Computed values

HfZrSnS₆ (R3) was studied in vdW-DF2, where its theoretical minimum direct band gap equals 0.675 eV.
Within r²SCAN, Pt₂CuAl₆ (P3̄m1) is found to have an electrical resistivity at 300 K of 8.3 uOhm cm.
CsAgF₅ (C2/m) was studied in r²SCAN+D3(BJ), where its enthalpy of formation equals -1.70 eV per atom.
Within HSE, Ta2VC3 (P-3m1) is found to have a bulk modulus B of 341 GPa.
Within PBEsol+U, Ca₂HfZrP₄ (P2/m) (with the lattice vectors of Sr₂HfZrP₄) is found to have a theoretical bandgap of 0.00 eV.
Ba₂AuCu (R3m) (uniaxially strained by +2.4% along [11̄00], zero transverse strain) was studied in GGA-PBEsol, where its lowest optical-branch frequency at the BZ center (negative for an imaginary mode) equals 45.78 cm⁻¹.
Within LDA, BaSrF2 (R-3m) is found to have a lowest optical-branch frequency at the BZ center (negative for an imaginary mode) of 72.01 cm⁻¹.
Within PET-OMAD-S (machine-learned potential), InAl5Sb6 (P3m1) (remark: without LO-TO splitting) is found to have a highest optical phonon frequency at Γ of 317 cm⁻¹.
Within GGA-PBEsol, Ni8B3C (P422) (remark: without LO-TO splitting) is found to have a highest optical phonon frequency at Γ of 562 cm⁻¹.
Cr2MoVN4 (P3m1) (+2.4% biaxial strain in the (0001) plane, other dimensions held) was studied in TM, where its density of states within about 0.2 eV of the Fermi energy equals 0.575 states/eV per atom, its energy relative to the unstrained structure equals 23.09 meV/atom and its ⟨σ_∥⟩ (tension positive) equals 17.16 GPa.
Within r²SCAN+D4, ZnCdTe₂ (Pmc2₁) is found to have an atomic volume of 31.4 Å³ per atom.
TaZr2TiN4 (Pmm2) was studied in HSE, where its density of states within about 0.2 eV of the Fermi energy equals 0.323 states/eV per atom.